DFT results

Calculations on the antifluorite Li$_2$O(111) surface (film 13.2 angstroms in thickness) with PBEsol yield a calculated min. direct gap of 3.066 eV.
Calculations on the hexagonal-diamond Ge(10$\bar{1}$0) surface (space group #194) (10.4 Å layer with hydrogen surface passivation) with HSE06 yield a calculated min. direct gap of 1.413 eV.
Experiment gives SiC (F-43m) a smallest direct gap of 6.0 eV (3C, 298 K). Calculations on 3C-SiC (space group #216) with WC yield a calculated min. direct gap of 4.485 eV.
With PBE, we obtain for the Al$_2$NP(11$\bar{2}$0) surface (space group #156) (film 5.2 angstroms in thickness) a calculated min. direct gap of 1.626 eV.